First-principles data

According to r2SCAN+rVV10, KSb2Se4 (space group P-1, #2) has a field gradient Vzz (K) of -0.85 ×10²¹ V/m², a field gradient's asymmetry (K) of 0.36, a quadrupole coupling size (K) of 1.24 MHz and a highest NQR line (K) of 0.632 MHz.
At the r2SCAN+U level, Ba2HfVO6 (space group I4/mmm) shows a field gradient Vzz (Ba) of -2.84 ×10²¹ V/m², a field gradient's asymmetry (Ba) of 0.00, a quadrupole coupling size (Ba) of 16.2 MHz, a highest NQR line (Ba) of 8.09 MHz, a field gradient Vzz (Hf) of 12.7 ×10²¹ V/m² and a field gradient's asymmetry (Hf) of 0.00.